First-principles data

uncovered (100) face of Si$_{0.5}$Ge$_{0.5}$, reconstructed into asymmetric dimers with primitive (2×2) periodicity, surface Si atom (bonded to Si and 2 Ge, and to O of the adsorbate; 0.6 Å below the adsorbate-free surface's top heavy atom) beside reacted AlMe2(OiPr) (split into C4H10AlO (on Ge and Si) and CH3 (on Si)), coverage 0.82 per nm²
functional: PBEsol ΔSCF on r²SCAN+rVV10 geometries
remark: its lab check passed, but had no case like this; one random arrangement of the alloy; other products may be lower
core-level Si 2p3/2 binding energy (from the vacuum level of the adsorbate-free surface, calibrated to one measured line): 105.11 eV
core-level Si 2p3/2 binding-energy shift (relative to the substrate's own line): 0.82 eV